Computed values

bare (100)-oriented germanium surface with asymmetric dimers in a primitive (2×2) pattern, surface Ge atom (bonded to 3 Ge, and to O of the adsorbate; 0.5 Å below the adsorbate-free surface's top heavy atom) beside the adsorbed product of the step MoO2Cl2 → MoO2Cl* + Cl*, surface coverage 0.78 nm⁻²
functional: r²SCAN+rVV10
remark: the product may have lower forms
shortest Ge–Ge bond: 2.49 Å
length of the longest germanium–germanium bond: 2.58 Å
distance from surface Ge to the bonded O atom of the adsorbate: 1.89 Å